## Sc6Ta3C8 [P-31m]
r2SCAN meta-GGA results
density: 6.96 g/cm³
energy above competing phases: 22 meV/atom
cohesive energy: 7.14 eV/atom
states at Fermi level: 0.18 per eV per atom

## LiGdMg2(BF4)8 [P-1]
r²SCAN+rVV10 results
density: 3.08 g/cm³
cohesive energy: 5.32 eV/atom

## TlPbCl3 [Pnma, no. 62]
r²SCAN+rVV10 results
density: 5.61 g/cm³
energy above competing phases: 42 meV/atom
cohesive energy: 3.21 eV/atom

## CsK3LaBi3S8 [R-3m]
r2SCAN meta-GGA results
density: 4.56 g/cm³
energy above competing phases: 22 meV/atom
cohesive energy: 3.57 eV/atom

## BaSrInO3Cl [P4/nmm, no. 129]
r²SCAN+rVV10 results
density: 5.61 g/cm³
energy above competing phases: 10 meV/atom
cohesive energy: 5.05 eV/atom

## Ce2MnN3 [Immm, no. 71]
GGA-PBEsol results
density: 8.03 g/cm³
states at Fermi level: 0.46 per eV per atom

## KCu3WS4 [P2, no. 3]
r2SCAN meta-GGA results
density: 4.42 g/cm³
energy above competing phases: 215 meV/atom
cohesive energy: 4.08 eV/atom

## alpha-quartz-type GaAsO4 [P3121]
r2SCAN meta-GGA results
density: 4.20 g/cm³
energy above competing phases: -60 meV/atom
cohesive energy: 4.50 eV/atom
experiment: density 4.2 g/cm³ (hexagonal)

## CaAl2ThO6 [Pmn21, no. 31]
r2SCAN meta-GGA results
density: 6.69 g/cm³
energy above competing phases: 28 meV/atom
cohesive energy: 6.78 eV/atom

## Tl2Hf2O5 [P-1, no. 2]
r2SCAN meta-GGA results
density: 9.44 g/cm³
energy above competing phases: 89 meV/atom
cohesive energy: 6.12 eV/atom

## Zr9N10 [R3m, no. 160]
r2SCAN meta-GGA results
density: 6.68 g/cm³
energy above competing phases: 81 meV/atom
cohesive energy: 7.03 eV/atom
states at Fermi level: 0.20 per eV per atom

## LaYO2 [Pnma]
GGA-PBEsol results
density: 5.07 g/cm³
energy above competing phases: 134 meV/atom
states at Fermi level: 0.16 per eV per atom

## CsRhGeSeS3 [R-3]
r2SCAN meta-GGA results
density: 4.03 g/cm³
energy above competing phases: 40 meV/atom
cohesive energy: 3.81 eV/atom

## BaPbSnTeSe2 [Cm, no. 8]
r²SCAN+rVV10 results
density: 6.40 g/cm³
energy above competing phases: 53 meV/atom
cohesive energy: 3.87 eV/atom

## NaSbSe2 [R-3m, no. 166]
r²SCAN+rVV10 results
density: 4.96 g/cm³
energy above competing phases: 23 meV/atom
cohesive energy: 3.06 eV/atom
experiment: NaSbSe2 (β, NaCl type, high-temperature modification, Fm-3m): density 4.73 g/cm³ (X-ray density)

## Ca2ErTaO6 [R3, no. 146]
r2SCAN meta-GGA results
density: 6.56 g/cm³
energy above competing phases: 15 meV/atom

## ScMg2Ir2 [I4/mmm, no. 139]
r2SCAN meta-GGA results
density: 9.60 g/cm³
energy above competing phases: 15 meV/atom
cohesive energy: 5.00 eV/atom
states at Fermi level: 0.33 per eV per atom

## gamma′-V2O5
r2SCAN meta-GGA results
density: 3.28 g/cm³
cohesive energy: 5.81 eV/atom
experiment: V2O5 (Pmmn): density 3.36 g/cm³ (293 K); V2O5 (orthorhombic, Pmmn): cohesive energy 3802 kJ/mol (atomization energy at 0 K)

## Co2ScAl3O8 [P4332, no. 212]
r²SCAN+U results
density: 4.38 g/cm³
energy above competing phases: 23 meV/atom

## SnSe2 [Pnma, no. 62]
r2SCAN meta-GGA results
density: 5.62 g/cm³
energy above competing phases: 29 meV/atom
cohesive energy: 3.17 eV/atom
experiment: SnSe2 (P-3m1): cohesive energy 3.03 eV per atom (heats of formation); SnSe2 (trigonal, P-3m1): density 6.01 g/cm³

## RbIn4 [I4/mmm, no. 139]
r2SCAN meta-GGA results
density: 5.81 g/cm³
states at Fermi level: 0.314 per eV per atom

## AlF3 [Fd-3m, no. 227]
r2SCAN meta-GGA results
density: 2.50 g/cm³
energy above competing phases: 20 meV/atom
cohesive energy: 5.41 eV/atom
experiment: AlF3 (R-3c): cohesive energy 2067.5 kJ/mol (298.15 K, enthalpy of atomisation at 298 K); AlF3 (trigonal, R-3c): density 3.1 g/cm³

## Ta12Nb3Hg3N7 [C2/m, no. 12]
r2SCAN meta-GGA results
density: 14.38 g/cm³
energy above competing phases: 47 meV/atom
cohesive energy: 6.81 eV/atom
states at Fermi level: 0.31 per eV per atom

## Zn2AuAlSe4 [I-42m]
r2SCAN meta-GGA results
density: 5.93 g/cm³
cohesive energy: 3.21 eV/atom

## HfPd2Ag2 [Cmmm, no. 65]
GGA-PBEsol results
density: 12.40 g/cm³
energy above competing phases: 57 meV/atom
states at Fermi level: 0.24 per eV per atom

## Ag4W9S18I4 [C2]
r²SCAN+rVV10 results
density: 6.61 g/cm³
energy above competing phases: 51 meV/atom
cohesive energy: 4.99 eV/atom

## Rb2LaThO3N [Pbcm, no. 57]
r²SCAN+rVV10 results
density: 6.36 g/cm³
energy above competing phases: 37 meV/atom
cohesive energy: 5.68 eV/atom

## K2GaIO6 [Fm-3m, no. 225]
r2SCAN meta-GGA results
density: 5.24 g/cm³
energy above competing phases: 118 meV/atom
cohesive energy: 3.51 eV/atom

## WN2 [P-6m2, no. 187]
r2SCAN meta-GGA results
density: 12.32 g/cm³
energy above competing phases: 108 meV/atom
cohesive energy: 6.21 eV/atom
experiment: WN2 (hexagonal): density 7700 kg/m³, or 7.7 g/cm³

## ScHfO3(OH) [P21/c]
r2SCAN meta-GGA results
density: 6.78 g/cm³
energy above competing phases: 36 meV/atom
cohesive energy: 6.64 eV/atom

## Ti10O19 [C2/m]
r2SCAN meta-GGA results
density: 3.77 g/cm³
energy above competing phases: 9 meV/atom
cohesive energy: 6.77 eV/atom
states at Fermi level: 0.18 per eV per atom
experiment: Ti10O19 (phase not stated): cohesive energy 6.5508 eV per atom (0 K)

## LaPt4Au [F-43m]
r2SCAN meta-GGA results
density: 16.67 g/cm³
energy above competing phases: 7 meV/atom
cohesive energy: 5.80 eV/atom
states at Fermi level: 0.52 per eV per atom